DFT results

Within MACE-MPA-0 (machine-learned potential), Ti6Ga2O in #225 is found to have a B0 of 153 GPa. Within HSE06, InGa2P2As in #119 is found to have a calculated minimum direct band gap of 1.605 eV. Within r2SCAN, HgCdSTe in R3m is found to have a V/N of 30.5 Å3/atom. Al2B3N5 in #44 ((001) biaxial strain, ε = +2%) was studied in B1WC, where its calculated electronic band gap equals 4.31 eV.